First-principles data

When In₃Cu₅O₄ (Pm, no. 6) is calculated with PBEsol, the cell volume per atom is 15.2 Å³ per atom.